1. amorphous InGaZnO4 cooled from the melt at 270 K/ps, O atom (bonded to 1 In, 1 Ga and 1 Zn; 2.80 Å from the defect) at interstitial H (charge -1; as H on metal; nearest metals Ga at 1.7 Å, Zn at 1.8 Å, Zn at 2.6 Å, In at 3.0 Å and Ga at 3.1 Å): HSE06 on r2SCAN geometries (remark: such values missed their lab check; a learned potential made the glass; usually not the lowest form at this charge) C_Q(¹⁷O) -3.53 MHz